DFT results

crystal & symmetry & theory & shear modulus of elasticity [GPa] & elastic modulus (E) [GPa] \\
\hline
La$_2$O & P4/mmm & r²SCAN & 29 & 77 \\
GaAlP$_2$ & Pna2$_1$ & r²SCAN & 53 & 133 \\
chalcopyrite AgGaSe$_2$ & - & r2SCAN+rVV10 & 15 & 41 \\
HfTi$_2$N & Cmmm & r²SCAN & 102 & 252 \\
CoNi$_2$Si$_6$ & P-3m1 & r²SCAN & 88 & 228 \\
AuScS$_2$ & R-3m & r²SCAN & 19 & 51 \\
FeGa$_2$N$_3$ & I-4m2 & r²SCAN & 93 & 239 \\
Cd$_2$In$_6$Sn$_2$AsP$_9$ & C2 & r2SCAN+rVV10 & 32 & 84 \\
GaAl4P5 & Imm2 & r2SCAN+rVV10 & 52 & 132 \\
Li$_3$Se$_4$ & C2 & r2SCAN+rVV10 & 16 & 41 \\
CaV$_2$O$_4$ & P2/c & r2SCAN+U & 67 & 171 \\
CaWN$_2$ & R3m & r²SCAN & 163 & 401 \\
Rh$_8$ZnSi$_3$ & Pm & r²SCAN & 88 & 234 \\
YMgO2F & R3m & r²SCAN & 64 & 165 \\
MgZnSb$_4$ & F222 & r2SCAN+rVV10 & 18 & 46 \\
Li$_2$MgSc$_4$Ge$_2$Si$_6$O$_{24}$ & P-1 & r²SCAN & 56 & 135 \\